According to r2SCAN+rVV10, C3H10Cl2N2O4 (P-1) has a calculated band gap Eg of 6.18 eV. According to hybrid DFT (HSE06), half-Heusler lithium zinc arsenide (#216) has a calculated band gap Eg of 1.59 eV. Experimentally, LiZnAs (F-43m) has a band gap of 1.5 eV (direct). According to DFT (r2SCAN), IrCoScSi2 (#119) has a modulus of rigidity of 98.0 GPa, a Young's modulus of 250 GPa, a Poisson's coefficient ν of 0.27, a D_calc of 8.02 g cm⁻³, an incompressibility K of 184 GPa and a universal elastic anisotropy index of 0.14. At the r2SCAN+rVV10 level, Co2AsTe2 (P63/mmc) shows a λ_dip (reflectance) of 520 nm and a dip reflectivity R_dip of 43 %. According to DFT (r2SCAN), AuCo8Hf3 (#156) has a total magnetic moment per atom of 0.88 μ_B/atom. At the DFT (r2SCAN) level, U3PbRb2O12 (#166) shows a ΔE(VB1–VB2) of 0.04 eV. According to DFT (r2SCAN), HfNbB4 (Immm) has an Im ε_inter at ħω = 3 eV of 13 and an Im ε_inter at ħω = 5 eV of 9.4. According to DFT (r2SCAN), Pd4BaP2 (#65) has a (ρλ)_max (worst transport axis) of 22.6 ×10⁻¹⁶ Ω m². According to DFT (r2SCAN), InAu6Mg3 (#11) has a (ρλ)_max (worst transport axis) of 18.2 ×10⁻¹⁶ Ω m². According to DFT (r2SCAN), CoFeCrO4 (Imma) has a site-averaged Co spin moment (incl. induced contributions) of 2.81 μ_B, a site-averaged Fe spin moment (incl. induced contributions) of 4.58 μ_B and a site-averaged Cr spin moment (incl. induced contributions) of 2.78 μ_B. According to DFT (r2SCAN), La3Ga2Si3 (Cmcm) has a total magnetic moment per atom of 0.06 μ_B/atom. At the r2SCAN+U level, Ti2CeBaO5 (#123) shows a mean atoms-in-molecules (AIM) basin volume for Ba of 21.1 Å3, a mean atoms-in-molecules (AIM) basin volume for Ce of 18.0 Å3, a mean atoms-in-molecules (AIM) basin volume for Ti of 10.1 Å3 and a mean atoms-in-molecules (AIM) basin volume for O of 12.3 Å3. At the DFT (r2SCAN) level, FeCr4Nb5 (#123) shows a mean Bader charge on niobium atoms of 0.43 e, a mean Bader charge on chromium atoms of -0.33 e and a mean Bader charge on iron atoms of -0.82 e. According to DFT (r2SCAN), AuPdF5 (#15) has a spacing between the uppermost valence band and the next one of like spin of 0.08 eV. At the DFT (r2SCAN) level, CaAgGe (Imm2) shows a dNN(Ag–Ge) of 2.67 Å, a dNN(Ca–Ge) of 3.10 Å and a dNN(Ca–Ag) of 3.11 Å. According to DFT (r2SCAN), ThGe2 (thorium digermanide) (#65) has a per-atom electron population of the occupied Ge(4p) states of 2.6 and an occupied Ge 4p band centre relative to EF of -2.61 eV.